First-principles data

Pb8S5Se3 in P-1, neutral Pb antisite on the Se site (site 2 of 2), 32-atom supercell, referenced to the pure elements by optB88-vdW (remark: doubtful: it includes the strain energy of another functional's geometry) => formation energy 3.23 eV
RbAuF6 in R-3, neutral F self-interstitial, 24-atom supercell, referenced to the pure elements by r2SCAN+D3(BJ) (remark: doubtful: it includes the strain energy of another functional's geometry) => formation energy 0.69 eV
Ga6Al2NP7 in Pm, neutral Ga vacancy (site 4 of 6), 32-atom supercell, referenced to the pure elements by r2SCAN+D4 => formation energy 4.91 eV
Ge3Si5C6 in Cm, neutral Si antisite on the Ge site (next to 2 C), 42-atom supercell, referenced to the pure elements by DFT-PBEsol => formation energy -0.52 eV
CaSnN2 in I-42d, neutral Ca self-interstitial, 32-atom supercell, referenced to the pure elements by MS0 (remark: doubtful: it includes the strain energy of another functional's geometry) => formation energy 2.51 eV
Al2Ge2O7 in P21/m, neutral O vacancy (site 5 of 5), 44-atom supercell, referenced to the pure elements by DFT (LDA) (remark: doubtful: it includes the strain energy of another functional's geometry) => formation energy 4.39 eV
MgZnSiO4 in Pmc21, neutral Mg vacancy, 28-atom supercell, referenced to the pure elements by r2SCAN+D3(BJ) => formation energy 7.88 eV
HfTi3Al2C2 in P3m1, neutral C self-interstitial, 32-atom supercell, referenced to the pure elements by PET-OMat-S (machine-learned potential) => formation energy 0.81 eV
Pt7Ag5 in P2/m, neutral Ag antisite on the Pt site (next to 5 Ag and 7 Pt), 24-atom simulation cell, Pt-rich chemical potentials by PET-OMat-S (machine-learned potential) => formation energy -0.15 eV
Ru4Ir4Co in I4/mmm, neutral Ir vacancy, 27-atom supercell, referenced to the pure elements by PET-OMat-S (machine-learned potential) => formation energy 2.63 eV
Na4LiI5 in R-3m, neutral I vacancy (site 2 of 3), 30-atom supercell, referenced to the pure elements by DFT-HSE06 => formation energy 3.74 eV
TaNb14Sb in P4/mmm, neutral Nb vacancy (site 5 of 5), 32-atom supercell, referenced to the pure elements by PET-OMat-S (machine-learned potential) => formation energy 2.65 eV